Simulation summary

Calculations on the point defect Mg<sub>Zr</sub> in m-ZrO<sub>2</sub> (charge -1, spin 1/2, about C1 symmetry, nucleus: O with 2 Zr at 1.97 to 2.09 Å and 1 Mg at 2.02 Å, 2.81 Å from the atom with the most spin) with DD-PBE0 on HSE06 geometries (remark: this charge is never the stable one) yield an isotropic hyperfine interaction with the oxygen-17 nucleus of -3.50 MHz, an anisotropic ¹⁷O hyperfine coupling constant b (A∥ = a + 2b) of -3.24 MHz, a ¹⁷O quadrupolar coupling constant C<sub>Q</sub> of 0.80 MHz and an integrated spin magnetization in the atom's Voronoi volume of 0.017 electrons. With PBEsol on HSE06 geometries, we obtain for Ti on Hf's site in monoclinic HfO2 in P21/c (charge +1, spin 1/2, about C1 symmetry, nucleus: O with 3 Hf at 2.03 to 2.18 Å, 2.76 Å from the atom with the most spin) an isotropic hyperfine interaction with the oxygen-17 nucleus of -4.63 MHz, an anisotropic ¹⁷O hyperfine coupling constant b (A∥ = a + 2b) of -9.44 MHz and an integrated spin magnetization in the atom's Voronoi volume of 0.060 electrons. With r²SCAN on HSE06 geometries, we obtain for the point defect Na<sub>i</sub> in alpha-quartz SiO<sub>2</sub> in P3<sub>2</sub>21 (charge 0, spin 1/2, about C1 symmetry, nucleus: O with 2 Si at 1.60 to 1.61 Å, 3.73 Å from the atom with the most spin) (remark: this charge is never the stable one; in a test radical the isotropic part was over 25% off the all-electron value) an isotropic hyperfine interaction with the oxygen-17 nucleus of -13.5 MHz and an anisotropic ¹⁷O hyperfine coupling constant b (A∥ = a + 2b) of -1.14 MHz. With PBEsol on HSE06 geometries, we obtain for C on Al's site next to a vacancy of Al in α-Al2O3 in R-3c (charge +2, spin 2, about C1 symmetry, nucleus: O with 3 Al at 1.87 to 1.94 Å, 5.07 Å from the atom with the most spin, mean of 2 alike) (remark: the ground state is unsure) an isotropic hyperfine interaction with the oxygen-17 nucleus of -6.10 MHz, an anisotropic ¹⁷O hyperfine coupling constant b (A∥ = a + 2b) of -22.0 MHz, a ¹⁷O quadrupolar coupling constant C<sub>Q</sub> of -8.47 MHz and an integrated spin magnetization in the atom's Voronoi volume of 0.574 electrons. With HSE, we obtain for a vacancy of Ge in rutile GeO2 in P42/mnm (charge 0, spin 1, about Cs symmetry, nucleus: O with 1 O at 1.23 Å and 2 Ge at 2.13 to 2.17 Å, 1.23 Å from the atom with the most spin) (remark: a lower, rearranged state exists; the state is in doubt; the ground state is unsure) an isotropic hyperfine interaction with the oxygen-17 nucleus of -21.2 MHz, an anisotropic ¹⁷O hyperfine coupling constant b (A∥ = a + 2b) of 23.3 MHz, a ¹⁷O quadrupolar coupling constant C<sub>Q</sub> of -12.3 MHz, an electric field gradient asymmetry parameter of 0.53, an integrated spin magnetization in the atom's Voronoi volume of 0.489 electrons and a site-projected net spin of s character (PAW sphere) of 0.007 electrons.